Calculated properties

orthorhombic InAg₃Mg₂(010) surface (Cmmm) (20.8 Å slab) was studied in HSEsol, where its density of states N(E) averaged over approximately E_F ± 0.2 eV equals 0.250 states/eV per atom.
The (010) surface of MgCd3Te4 (Cm) (11.5 Å film) was studied in LDA (remark: doubtful: it includes the strain energy of another functional's geometry), where its E_surf equals 0.36 J m⁻².
Within HISS, indium substituting for lead (In(Pb)) in orthorhombic PbCdKCs (Ama2) (substituted fraction x = 1/8) is found to have a net magnetic moment of the simulation cell (spin only) of 1 μB and a largest single-site spin moment (m_max) of 0.149 μB.
hexagonal tungsten(IV) telluride (WTe₂) (P6̄m2) was studied in HISS, where its calculated band gap equals 1.42 eV. Experimentally, WTe2 (1T', 6-layer polytype) has a band gap of 0.06 eV (quantum spin Hall monolayer on bilayer graphene/6H-SiC, scanning tunneling spectroscopy).
Within HSE06, the (110) surface of Sc3Rh2Ag (P4/mmm) (9.0 Å film) is found to have a work function φ of 3.81 eV.
Within HSE06, bismuth substituting for cadmium (Bi(Cd)) in monoclinic CdCu₂SiS₂Se₂ (C2) (substituted fraction x = 1/4) (remark: doubtful: it includes the strain energy of another functional's geometry) is found to have an energy of substitution of 2.46 eV.
orthorhombic Ag₅Pd₆Mg (Cmmm) was studied in r²SCAN, where its a equals 4.054 angstrom, its unit cell dimension b equals 12.21 angstrom, its unit-cell parameter c equals 7.729 angstrom, its ρ equals 10.44 g/cm³, its average nearest-neighbor distance equals 2.784 angstrom and its minimum distance between any two atoms equals 2.764 angstrom.
hexagonal InTa₄C₂As (P6̄m2) was studied in r²SCAN+SOC, where its density of states N(E) averaged over approximately E_F ± 0.4 eV equals 0.363 states/eV per atom.